Calculated properties

Crystal & Space group & System & Functional & Remark & Surface formation energy [J/m²] \\
\hline
ZnHg$_{2}$Te$_{3}$ & No. 44 & (010) surface plane & r2SCAN+rVV10 & - & 0.27 \\
Au$_{2}$AsP$_{2}$ & No. 12 & (041) surface plane & DFT (r2SCAN) & - & 0.81 \\
Zn$_{4}$B$_{6}$O$_{13}$ & No. 217 & (211) surface plane & r2SCAN+rVV10 & - & 1.53 \\
Sc6AsS3 & C2/m & (131) surface & DFT (r2SCAN) & - & 0.78 \\
Ba4O3 & Pm-3m & (210) surface & r2SCAN+rVV10 & perhaps lowered by a distortion & 0.52 \\
CoWB & No. 62 & (013) surface plane, nonmagnetic calculation & DFT (r2SCAN) & - & 3.72 \\
ZnMg$_{3}$O$_{4}$ & No. 8 & (010) surface plane & DFT (r2SCAN) & - & 1.45 \\
SnZrTe$_{4}$ & No. 36 & (041) surface plane & DFT (r2SCAN) & - & 0.11 \\
Nb$_{2}$Ba$_{3}$S$_{7}$ & No. 139 & (101) surface plane & DFT (r2SCAN) & - & 0.48 \\
MgAgAs-type PtTiGe & - & (331) surface plane & DFT (r2SCAN) & may be polar & 2.09 \\
platinum(IV) sulfide (PtS$_{2}$) & No. 166 & (0001) surface plane & r2SCAN+D4 & - & 0.15 \\
TmTaO4 & P2/c & (11-1) surface & r2SCAN+rVV10 & - & 1.25 \\